Computed values

PET-OMAD-S (machine-learned potential) run on Al4Mg (C2/m) finished: formation enthalpy = 0.0 eV per atom